Computed values

AgGaSe3Zn (No. 8) by SevenNet-0 (machine-learned potential) (remark: without LO-TO splitting) => highest zone-center phonon 232 cm⁻¹
AsCrTe (100) (No. 29), 9.4 Å slab by PBEsol+DMFT => largest lasting moment of a d shell in the paramagnet 3.581 μB, largest instantaneous moment of a d shell 3.767 μB
OSe2SnY (No. 67), Lu incorporated on the Y sublattice, on 1 of 6 sublattice sites by HSE06+D3(BJ) (remark: doubtful: it includes the strain energy of another functional's geometry) => substitution energy 0.3 eV
Au4PdSr (No. 187), neutral Au-site vacancy (6-fold site), 36-atom cell, chemical potentials of the pure elements by r2SCAN => formation energy 0.7 eV